Calculated properties

formula & space group & case & theory & remark & D(E) averaged from about 0.2 eV below to about 0.2 eV above E_F [states/eV per atom] \\
\hline
Al & Fm3̄m & (110) slab, t_film = 8.5 Å & PBEsol & doubtful & 0.579 \\